First-principles data

compound & symmetry & case & functional & remark & result & experimental value \\
\hline
Y2CoMoO6 & R-3 & - & GGA-PBEsol & not the ground state & C11 234.3 GPa; C12 216.7 GPa; C13 117.4 GPa; C33 184.7 GPa; C44 30.08 GPa & - \\
Zr₂V₂SSe₇ & P3m1, trigonal & - & SOGGA & doubtful: it includes the strain energy of another functional's geometry & E_f -0.89 eV atom⁻¹ & - \\
Y2Al3InN6 & P1 & - & GGA-PBEsol & - & V/N 13.3 A^3/atom & - \\
TiZr₈ & P6/mmm, hexagonal & - & r²SCAN & - & DOS near EF (about ±0.2 eV) 0.918 states/eV per atom & - \\
Li2HfF6 & P-31m & at 9 GPa & r²SCAN & - & a-axis lattice constant 4.754 Å; cell length c 4.507 Å; volumetric mass density 5.766 g/cm³; average nearest-neighbor distance ⟨dNN⟩ 1.920 Å; minimum distance from F to its nearest neighbors 1.911 Å; distance from fluorine to the furthest atom in its first coordination sphere 1.991 Å & Li2HfF6 (Li2ZrF6 type, P-31m) at ambient pressure: a = 4.969, c = 4.637 Å \\
Ag₃SH₂ & Immm, orthorhombic & - & GGA-PBEsol & - & calculated band gap Eg 0.00 eV & - \\
InPO₄ & P6₂22, hexagonal & - & GGA-PBEsol & doubtful & harmonic average of the effective mass of holes over crystal directions 3.684 m_0 & - \\
ordered Al₂S₀.₅Se₂.₅ & C2/m, monoclinic & - & HSE & doubtful: it includes the strain energy of another functional's geometry & E_f -0.86 eV atom⁻¹ & - \\